Calculated properties

trigonal ordered Ba0.5Ca0.5AuSn (#164) by r2SCAN → zz component of the Au electric-field-gradient tensor in its principal axis system 21.2 ×10²¹ V/m², asymmetry parameter of the electric field gradient at Au 0.00, absolute value of the nuclear quadrupole coupling constant of gold 281 MHz, maximum gold nuclear quadrupole resonance (NQR) frequency 140 MHz
tetragonal Ba2PdPt4Sn3 (#115) by r2SCAN → zz component of the Pd electric-field-gradient tensor in its principal axis system -0.53 ×10²¹ V/m²
tetragonal Ba2Ga (#139) by r2SCAN+rVV10 → zz component of the Ba electric-field-gradient tensor in its principal axis system 4.98 ×10²¹ V/m², asymmetry parameter of the electric field gradient at Ba 0.00, absolute value of the nuclear quadrupole coupling constant of barium 28.4 MHz, maximum barium nuclear quadrupole resonance (NQR) frequency 14.2 MHz, zz component of the Ga electric-field-gradient tensor in its principal axis system -1.38 ×10²¹ V/m², asymmetry parameter of the electric field gradient at Ga 0.00
monoclinic HgReO4 (#14) by r2SCAN+rVV10 → zz component of the Hg electric-field-gradient tensor in its principal axis system -37.1 ×10²¹ V/m², asymmetry parameter of the electric field gradient at Hg 0.17, absolute value of the nuclear quadrupole coupling constant of mercury 347 MHz, maximum mercury nuclear quadrupole resonance (NQR) frequency 174 MHz, asymmetry parameter of the electric field gradient at Re 0.85
monoclinic Cs2Hg2NpSe5 (#13) by r2SCAN+rVV10 → zz component of the Hg electric-field-gradient tensor in its principal axis system -38.3 ×10²¹ V/m², asymmetry parameter of the electric field gradient at Hg 0.36
monoclinic RhPtCu3 (#12) by r2SCAN → zz component of the Pt electric-field-gradient tensor in its principal axis system -1.97 ×10²¹ V/m², asymmetry parameter of the electric field gradient at Pt 0.54
monoclinic Pt2Ag3Au2 (#12) by r2SCAN → zz component of the Pt electric-field-gradient tensor in its principal axis system 2.92 ×10²¹ V/m², asymmetry parameter of the electric field gradient at Pt 0.62, zz component of the Au electric-field-gradient tensor in its principal axis system -5.91 ×10²¹ V/m², asymmetry parameter of the electric field gradient at Au 0.45, absolute value of the nuclear quadrupole coupling constant of gold 78.1 MHz, maximum gold nuclear quadrupole resonance (NQR) frequency 40.4 MHz
monoclinic MnAu3Zn (#11) by r2SCAN → zz component of the Mn electric-field-gradient tensor in its principal axis system 0.44 ×10²¹ V/m²
tetragonal Hg2NbCl5 (#107) by r2SCAN+rVV10 → zz component of the Hg electric-field-gradient tensor in its principal axis system -31.5 ×10²¹ V/m², asymmetry parameter of the electric field gradient at Hg 0.31, absolute value of the nuclear quadrupole coupling constant of mercury 295 MHz, maximum mercury nuclear quadrupole resonance (NQR) frequency 150 MHz
rhombohedral Rb3Y3NpS8 (#166) by r2SCAN+rVV10 → zz component of the Rb electric-field-gradient tensor in its principal axis system -6.13 ×10²¹ V/m², asymmetry parameter of the electric field gradient at Rb 0.47, absolute value of the nuclear quadrupole coupling constant of rubidium 19.8 MHz, maximum rubidium nuclear quadrupole resonance (NQR) frequency 10.2 MHz, zz component of the Y electric-field-gradient tensor in its principal axis system 2.46 ×10²¹ V/m², asymmetry parameter of the electric field gradient at Y 0.06
orthorhombic Y3Ir2Ge3 (#63) by r2SCAN → zz component of the Ir electric-field-gradient tensor in its principal axis system 25.9 ×10²¹ V/m², asymmetry parameter of the electric field gradient at Ir 0.09, absolute value of the nuclear quadrupole coupling constant of iridium 510 MHz, maximum iridium nuclear quadrupole resonance (NQR) frequency 256 MHz
tetragonal SrAu2Ge2 (#139) by r2SCAN → zz component of the Au electric-field-gradient tensor in its principal axis system -3.35 ×10²¹ V/m², asymmetry parameter of the electric field gradient at Au 0.00
monoclinic CeHg2In3Cl6 (#12) by r2SCAN+U → zz component of the Hg electric-field-gradient tensor in its principal axis system -44.8 ×10²¹ V/m², asymmetry parameter of the electric field gradient at Hg 0.47, absolute value of the nuclear quadrupole coupling constant of mercury 419 MHz, maximum mercury nuclear quadrupole resonance (NQR) frequency 217 MHz
tetragonal RbAuF4 (#140) by r2SCAN → zz component of the Au electric-field-gradient tensor in its principal axis system -16.1 ×10²¹ V/m², asymmetry parameter of the electric field gradient at Au 0.08
orthorhombic Ag3AuTe2 (#72) by r2SCAN+rVV10 → zz component of the Au electric-field-gradient tensor in its principal axis system -31.4 ×10²¹ V/m², asymmetry parameter of the electric field gradient at Au 0.19, absolute value of the nuclear quadrupole coupling constant of gold 415 MHz, maximum gold nuclear quadrupole resonance (NQR) frequency 209 MHz
orthorhombic Ac2PtZn3 (#25) by r2SCAN → zz component of the Pt electric-field-gradient tensor in its principal axis system 37.0 ×10²¹ V/m², asymmetry parameter of the electric field gradient at Pt 0.16